| compound | symmetry | system | functional | remark | result | experiment |
|---|---|---|---|---|---|---|
| In$_3$BP$_2$As$_2$ | No. 25 | - | DFT (r2SCAN) | - | ρ 5.145 g/cm³; average nearest-neighbor distance ⟨d$_{NN}$⟩ 2.323 Å; unit-cell edge length a 3.948 Å; b lattice parameter 8.063 Å; length of lattice vector c 5.749 Å; ⟨d$_{NN}$⟩ (B site, 4-fold coordination) 2.167 Å | - |
| ReSSe | R3m | - | optB88-vdW | - | DOS within ~0.2 eV of E$_F$ 0.876 states/eV per atom; mean carrier speed at the Fermi energy 2.773 10⁵ m/s | - |
| Sb$_2$STe$_2$ | - | free-standing 2D crystal | PW91 | - | electron band mass 0.16 m0 | - |
| ordered HgS$_{0.5}$Se$_{0.5}$ | No. 8 | - | DFT (PBE) | - | ρ 7.356 g/cm³; average nearest-neighbor distance ⟨d$_{NN}$⟩ 2.630 Å; unit-cell edge length a 22.54 Å; b lattice parameter 4.338 Å; length of lattice vector c 7.095 Å; lattice parameter β (conventional cell) 90.00 ° | - |
| ordered MoSe$_{0.25}$Te$_{1.75}$ | No. 156 | +0.5% strain applied along the [1$\bar{1}$00] axis | rev-vdW-DF2 | - | unit-cell edge length a 3.530 Å; length of lattice vector c 27.93 Å; ρ 7.495 g/cm³; average nearest-neighbor distance ⟨d$_{NN}$⟩ 2.708 Å; shortest Mo–X distance (X in the first shell) 2.578 Å; maximum first-shell Mo–neighbour separation r$_{max}$ 2.746 Å | - |
| AuAgSn8 | C222 | +0.75% biaxial strain in the (001) plane | SevenNet-l3i5 (machine-learned potential) | - | strain energy 0.483 meV per atom; mean in-plane stress σ$_∥$ (positive = tensile) 0.383 GPa | - |
| K$_2$TaSbO$_6$ | No. 123 | - | DFT (r2SCAN) | - | lowest zone-center optical phonon frequency (negative if imaginary) 65.64 cm-1 | - |
| HfW2TiO8 | Cmm2 | -1.5% biaxial strain in the (001) plane | DFT (PBE) | - | DOS within ~0.4 eV of E$_F$ 0.490 states/eV per atom; strain energy 5.504 meV per atom; mean in-plane stress σ$_∥$ (positive = tensile) -4.696 GPa | - |
| ordered In$_{0.5}$Ga$_{0.5}$N | No. 156 | +0.5% strain applied along the [0001] axis | DFT (PBEsol) | - | unit-cell edge length a 3.347 Å; length of lattice vector c 11.04 Å; ρ 6.591 g/cm³; average nearest-neighbor distance ⟨d$_{NN}$⟩ 2.012 Å; shortest N–X distance (X in the first shell) 1.930 Å; maximum first-shell N–neighbour separation r$_{max}$ 2.173 Å | - |
| FePd2Pt | Fmmm | spins alternating (010) planes | DFT (PBE) | - | computed bandgap 0.00 eV | - |
| SnZnTe$_2$ | No. 186 | - | PET-OMat-S (machine-learned potential) | - | enthalpy of formation -0.27 eV/atom | - |
| RuIrCo2 | C2/m | +0.8% uniaxial strain along [010] | DFT-LDA | - | net magnetization 0.64 μB/atom | - |
| palladium ditelluride (PdTe$_2$) | No. 205 | - | AM05 | doubtful: it includes the strain energy of another functional's geometry | enthalpy of formation -0.31 eV/atom | PdTe2 (P-3m1): formation enthalpy -75.75 kJ/mol (298.15 K, solution calorimetry) |
| NbWMo$_2$S$_8$ | No. 187 | - | TPSS | - | computed bandgap 0.00 eV | - |
| Li$_2$TaNbO$_6$ | No. 12 | - | DFT (r2SCAN) | doubtful: it includes the strain energy of another functional's geometry | relative energy vs. C2 ordering -0.287 meV per atom | - |
| AgCrP$_2$Se$_6$ | - | free-standing 2D crystal, uniaxial strain ε$_{yy}$ = +3.6%, y in-plane and ⊥ shortest lattice vector | WC | - | EA 4.57 eV | - |
| Ca$_2$FeVO$_6$ | No. 123 | - | SevenNet-0 (machine-learned potential) | - | mean atomic volume 11.5 Å3/atom | - |
| Pb$_2$Zn$_2$TeSe$_3$ | No. 42 | - | DFT (PBE) | - | electron band mass 0.28 m0 | - |
| In$_7$AlP$_2$As$_6$ | No. 6 | - | DFT-LDA | doubtful: so small a gap may close between the k-points | computed bandgap 0.04 eV | - |
| Hf2MoN3 | P-3m1 | - | PET-MAD-S 1.6 (machine-learned potential) | - | mean atomic volume 11.1 Å3/atom | - |
| ordered Sc$_{0.5}$In$_{0.5}$N | No. 8 | - | DFT (PBE) | - | computed smallest direct gap 0.941 eV | - |
| Cu$_3$Sn | No. 59 | (001) plane strained biaxially by +1.6%, remaining dimensions unchanged | DFT (PBE) | - | DOS within ~0.2 eV of E$_F$ 0.284 states/eV per atom; strain energy 4.948 meV per atom; mean in-plane stress σ$_∥$ (positive = tensile) 3.469 GPa | - |
| Rb$_2$CoSe$_2$ | No. 72 | at the lattice parameters of Cs$_2$CoSe$_2$ | DFT (PBE) | - | computed bandgap 0.00 eV | - |
| hafnium germanate (HfGeO$_4$) | No. 65 | (001) plane strained biaxially by +2%, remaining dimensions unchanged | SevenNet-0 (machine-learned potential) | - | strain energy 11.88 meV per atom; mean in-plane stress σ$_∥$ (positive = tensile) 8.009 GPa | - |